* Ti3SiC in Pnma: N12 average DOS within approximately ±0.4 eV of the Fermi level 0.678 states/eV per atom
* Y5LaSb6 in C2/m: HSE06 (remark: doubtful: it includes the strain energy of another functional's geometry) formation energy per atom -1.41 eV atom⁻¹
* BaMg2Ag4Zn in R-3m, neutral Mg-on-Ba antisite, 32-atom cell, from the pure elements: PBEsol formation energy 1.37 eV
* Hf3ZrC2N2 in R3m, (11-20) surface, 6.5 Å film: HISS (remark: doubtful: it includes the strain energy of another functional's geometry) γ_surf 3.60 J/m²